HfTiN₂ (hafnium titanium nitride) (space group R3m) was studied in DFT (PBEsol), where its min. optical phonon freq. at Γ (imag. as negative) equals 139.4 cm-1.
When Ba0.5Sr0.5TiO3 (alloy, Pm-3m) is measured, the electronic permittivity is 5.37 (298 K, square of refractive index, film deposited at 0% OMR, refractive index squared). When Ba0.5Sr0.5TiO3 (alloy, cubic perovskite, Pm-3m) is measured, the refractive index is 2.19 (at 850 nm, 298 K, average over 800-900 nm, polycrystalline PLD film on quartz, transmittance). Within DFT (PBEsol), BST50 (space group Amm2) (+3% biaxial strain parallel to (001), zero out-of-plane strain) is found to have a min. optical phonon freq. at Γ (imag. as negative) of -213.8 cm-1, a mean clamped-ion dielectric constant of 5.936 and a directionally averaged long-wavelength refractive index of 2.436.